DFT results

According to PBEsol, the Pt_Cu defect in L10 AuCu (1 out of 16) has an average DOS within approximately ±0.4 eV of the Fermi level of 0.297 states/eV per atom.
According to LDA, rhombohedral Bi2AsS (R-3m) has a cell volume per atom of 25.2 A^3/atom.
According to LDA, monoclinic PtNiCu2Al6(0 1 0) (Cm) (4.1 Å thin film) has a work function Φ of 4.65 eV.
According to rev-vdW-DF2, the (110) surface of CaNbRh2 (P4/mmm) (8.9 Å film) (remark: doubtful: it includes the strain energy of another functional's geometry) has a γ_surf of 1.48 J/m2.
According to r2SCAN, the neutral v_C defect (next to 3 Mo and 3 Ta) in trigonal TaNbMo2C2 (P3m1) (supercell size: 24 atoms, reference: pure elements) has a formation energy of 2.63 eV.
According to rVV10, a neutral vanadium self-interstitial in orthorhombic V2NbMoTe8 (Pmm2) (supercell size: 24 atoms, reference: pure elements) (remark: doubtful) has a formation energy of 0.28 eV.
According to HSE06, the P_O defect in rhombohedral AuOCl (R-3) (1 out of 12) has an a of 13.86 angstrom, a length of lattice vector c of 6.542 angstrom, an average nearest-neighbor distance at the 3-coordinate dopant site of 2.252 angstrom and a ΔV/V (per-atom volumes) of 3.740 %.
At the rVV10 level, trigonal Ta4Sn8Pt4PSe31 (P3m1) shows an average DOS within approximately ±0.4 eV of the Fermi level of 0.330 states/eV per atom.